Crystal, Space group, System, Method, Remark, Result
Ge3Si4, Cm, "neutral Si-on-Ge antisite (site 3 of 6), 42-atom cell", r2SCAN, -, calculated largest energy gap near the Fermi level 0.593 eV; calculated electronic gap between occupied and empty levels 0.593 eV
PbSnS₂, Amm2, "Sn(S)⁰ center (5-fold site), pure-element reservoirs, 24-atom supercell", PET-MAD-S 1.6 (machine-learned potential), doubtful: it includes the strain energy of another functional's geometry, formation energy E_f 2.7 eV
Bi₂O₃ (bismuth sesquioxide), R3̄c, "(0001) slab, 4.6 Å thick", PBEsol, -, surface formation energy 0.6 J m-2
AgCuAl, I4mm, -, PBE, -, compression modulus 111 GPa
Pb₄SnSe₅, I4/mmm, -, LDA, doubtful: it includes the strain energy of another functional's geometry, ΔEf -0.5 eV atom⁻¹
Hg2SSe, P63mc, "(10-10) surface, 11.3 Å film", PBE, -, ionization potential (IP) 5.4 eV
Bi2InSb3Te9, Cm, -, PET-OMAD-S+D3(BJ) (machine-learned potential), -, lowest zone-centre optic mode frequency (negative when imaginary) 39.46 cm-1
Sr2PdO3, -, "(001) film, about 13 Å thick, with Ba for the outermost Sr", rev-vdW-DF2, -, ionization potential (IP) 2.4 eV